Relaxed structures from a DFT study of the aqueous cleavage of the Si-O bond of Si(OH)3-OH by H3PO4; no further explicit waters

They can include metastable forms and fragments. Learned potentials proposed many of the starting structures.

The reactants' complex (7 H, 8 O, 1 P and 1 Si atoms, singlet), relaxed in B3LYP-D4 in a continuum of water:
17
pbc="F F F"
O -2.152 -1.685 1.791
Si -1.162 -0.843 0.82
O -2.152 -0.282 -0.343
O 0.093 -1.724 0.218
O -0.328 0.353 1.585
O 2.643 1.861 -2.035
P 1.671 1.107 -1.229
O 0.142 1.255 -1.665
O 1.731 1.526 0.289
O 1.884 -0.445 -1.335
H -1.802 -2.11 2.589
H -1.729 0.244 -1.044
H 1.275 -1 -0.772
H -0.825 1.04 2.057
H -0.092 -2.593 -0.174
H -0.21 2.162 -1.611
H 1.013 1.134 0.858

The products' complex (7 H, 8 O, 1 P and 1 Si atoms, singlet), relaxed in B3LYP-D4 in a continuum of water:
17
pbc="F F F"
O -0.358 -0.159 -1.764
Si -1.253 0.834 -0.855
O -1.053 2.388 -1.283
O -2.858 0.624 -0.988
O 1.044 -2.149 -0.549
O 0.754 -1.024 1.819
P 0.363 0.491 1.723
O 0.104 1.057 3.057
O 1.487 1.229 0.873
O -0.857 0.596 0.745
H 0.144 -0.913 -1.364
H -0.158 2.74 -1.397
H -3.25 -0.238 -0.782
H 1.964 -2.23 -0.851
H 0.664 -3.04 -0.63
H 0.904 -1.498 0.943
H 2.358 1.293 1.302

An intermediate (7 H, 8 O, 1 P and 1 Si atoms, singlet), relaxed in B3LYP-D4 in a continuum of water:
17
pbc="F F F"
O -0.079 -0.238 1.894
Si -0.684 0.323 0.468
O -1.388 1.812 0.409
O -2.443 -0.267 1.29
O -1.009 -0.76 -0.746
O 0.832 0.826 -0.243
P 1.925 0.179 -1.126
O 2.551 -0.905 -0.137
O 1.176 -0.622 -2.272
O 2.92 1.107 -1.694
H 0.886 -0.213 1.975
H -0.859 2.494 -0.032
H -2.431 -0.333 2.261
H -1.773 -1.347 -0.655
H -3.223 0.266 1.059
H 3.311 -1.397 -0.495
H 0.286 -0.925 -1.955

An intermediate (7 H, 8 O, 1 P and 1 Si atoms, singlet), relaxed in B3LYP-D4 in a continuum of water:
17
pbc="F F F"
O 0.577 -1.658 0.752
Si 0.697 -0.027 0.551
O 2.181 0.674 0.41
O -0.599 0.923 0.96
O 1.125 -0.075 2.533
O -0.731 0.382 -3.459
P -0.951 0.152 -2.019
O -1.82 1.316 -1.385
O -1.705 -1.217 -1.695
O 0.328 0.022 -1.158
H 0.298 -2.155 -0.032
H 2.411 0.966 -0.485
H -0.799 1.06 1.897
H 1.389 -0.949 2.87
H 1.805 0.554 2.832
H -1.658 1.373 -0.409
H -2.549 -1.341 -2.164
